Computed values

At the r2SCAN+rVV10 with HSE06 band edges level, Ga(010) on SrF2(110) (fluorite structure) shows an n-type barrier height of 3.72 eV. According to r2SCAN+rVV10 with HSE06 band edges, C2/m Nb2Se(100) on I-42d CuGaS2(101) (remark: this method failed a lab check: a barrier's change between two metals on one substrate) has an n-type barrier height of 1.04 eV and a p-type barrier height of 1.14 eV.